Computed values

According to PBE+D4, In₄PAs₂Sb (space group Pmm2, no. 25) has a calculated band gap of 0.00 eV.
At the HSE06@PBE level, a freestanding sheet of ordered GaSe₀.₂₅S₀.₇₅ (εyy = +1.6%, other strain components zero, y in-plane and ⊥ shortest lattice vector) shows a calculated band gap of 2.91 eV.
At the LAK level, RuCo2Ni2Si10 (space group I4mm) (remark: doubtful: it includes the strain energy of another functional's geometry) shows a formation energy of -0.20 eV per atom.
At the WC level, Fe₂Pt₃ (space group I4/mmm, no. 139) shows a density of states within about 0.2 eV of the Fermi level of 0.691 states/eV per atom and a largest spin moment on one atom of 2.968 μB.
According to MACE-MPA-0 (machine-learned potential), rock-salt hafnium nitride (space group Fm3̄m, no. 225) has a formation energy of -1.82 eV per atom. Experimentally, it has a formation enthalpy of -88.24 kcal/mol (cubic).
According to PBEsol, ordered Sn₀.₇₅Si₀.₂₅O₂ (space group Immm, no. 71) has a volume of 11.1 Å³ per atom.
At the PET-OMat-S (machine-learned potential) level, CdSnPBi (space group R3m, no. 160) shows a bulk modulus of 32 GPa.
According to PBE, YScO₃ (yttrium scandate) (space group P6₃/mmc, no. 194) (uniaxially strained by +1.6% along [11̄00]) has an energy relative to the unstrained cell of 1.782 meV/atom and a uniaxial stress, positive in tension of 2.726 GPa.